Simulation summary

formula; symmetry; system; functional; remark; formation enthalpy [eV]
LaZr2NbO8; C2, #5; neutral zirconium monovacancy (8-fold site), 24-atom supercell, elemental reference states; r2SCAN; -; 14.68
CeNiB4; I4/mmm, #139; neutral cerium monovacancy (21-fold site), 24-atom supercell, elemental reference states; N12; doubtful: it includes the strain energy of another functional's geometry; 5.87
In2Al2PSb3; P-4m2; neutral Al-on-P antisite, 32-atom cell, from the pure elements; PBEsol; -; 1.92
ZrRhNiIn; F-43m, #216; neutral rhodium monovacancy, 32-atom supercell, elemental reference states; r2SCAN; -; 1.24
Sc3Hf5N8; R-3m; neutral Sc-on-Hf antisite (site 2 of 3), 32-atom cell, from the pure elements; r2SCAN+SOC; -; -0.86
Sr3Mg3Ga8; C2/m, #12; neutral antisite magnesium on the strontium sublattice (site 1 of 2), 28-atom supercell, elemental reference states; LDA; doubtful: it includes the strain energy of another functional's geometry; 2.25
Pd3AgCu2; P4/mmm, #123; neutral hydrogen interstitial, 24-atom supercell, elemental reference states; MS-B86bl; doubtful: it includes the strain energy of another functional's geometry; 0.05
In5Bi; R32; neutral In-on-Bi antisite, 24-atom cell, In-rich; r2SCAN; doubtful: it includes the strain energy of another functional's geometry; 0.18
Ru2NiAl2; I4mm; neutral Ni-on-Al antisite (14-fold site), 25-atom cell, from the pure elements; HSE06; doubtful: it includes the strain energy of another functional's geometry; 2.06
Y2Pt3AlSi4; P-4m2, #115; neutral antisite platinum on the yttrium sublattice, 30-atom supercell, elemental reference states; r2SCAN+SOC; doubtful: it includes the strain energy of another functional's geometry; 3.52
Sc2TiPt9; P4/mmm, #123; neutral platinum monovacancy (site 3 of 4), 24-atom supercell, elemental reference states; BEEF-vdW; doubtful: it includes the strain energy of another functional's geometry; 1.96
RhTaO4; P2/c, #13; neutral copper interstitial, 48-atom supercell, elemental reference states; r2SCAN; -; 3.45
KH3O2; P21/c, #14; neutral oxygen monovacancy (6-fold site), 24-atom supercell, elemental reference states; r2SCAN; -; 3.90
K2RuO2F4; C2/m, #12; neutral hydrogen interstitial, 36-atom supercell, elemental reference states; r2SCAN+D3(BJ); -; -1.17
Ba4ZnAl; P4/mmm; neutral Al-on-Zn antisite, 24-atom cell, from the pure elements; PBEsol; -; 0.03
YRh4Ga2Al; R-3m, #166; neutral yttrium monovacancy, 32-atom supercell, elemental reference states; BEEF-vdW; doubtful: it includes the strain energy of another functional's geometry; 2.24